{"formula": "hydroxylated (111)-oriented slab of bixbyite In2O3 with 3.4 bridged OH groups per nm²", "case": "C atom (in C12H33HfN4; bonded to 3 H and N; C-N 1.46 Å; one of 3 alike) of reacted Hf(NEtMe)4 (turned into C12H33HfN4 (with H from the slab, on O)), adsorbed at an areal density of 0.56/nm²", "xc": "PBEsol ΔSCF on r²SCAN+rVV10 geometries", "remark": "its lab check passed, but had no case like this; other products may be lower", "BE(C 1s) relative to E_vac of the surface prior to adsorption (single-line experimental calibration) [eV]": 289.93}
{"formula": "bare Cu(111)", "case": "C atom (bonded to 3 H and C; one of 2 alike) of intact adsorbed HNEt2, coverage 1.14 per nm²", "xc": "r²SCAN ΔSCF on r²SCAN+rVV10 geometries", "remark": "its lab check passed, but had no case like this; the hole is probably overscreened in this small cell", "C 1s core-level binding energy (CLBE, Fermi-level reference, aligned to one measured peak) [eV]": 284.96}